Computed values

At the r2SCAN+rVV10 level, polar Pca2₁ ZrO2 with cation-site fractions of 9.38% La and 9.38% V (stress-free, one Zr26La3V3O64 SQS, homogeneous ferroelectric reversal along the tetragonal-mediated path) (remark: not checked against measurements; the polar phase is strongly distorted; the tetragonal structure is distorted; the reversed state isn't stable) shows a barrier to reach the tetragonal phase of 15.0 meV per formula unit.